Simulation summary

- pristine tungsten (110) substrate, surface W atom (bonded to 10 W, and to N of the adsorbate; 0.1 Å above the adsorbate-free surface's top heavy atom; one of 2 alike) beside intact adsorbed SiMe2(NMe2)2, coverage 0.88 per nm²: PBEsol ΔSCF on r²SCAN+rVV10 geometries (remark: its lab check passed, but had no case like this; at best metastable, as a reacted form is lower) Fermi-referenced W 4f7/2 XPS binding energy calibrated to a single measured peak 31.28 eV, W 4f7/2 relative binding energy (substrate line set to zero) -0.11 eV